Computed values

PET-MAD-S 1.6 (machine-learned potential) run on ZnGeAl (space group P4mm) finished: enthalpy of formation = 0.22 eV atom⁻¹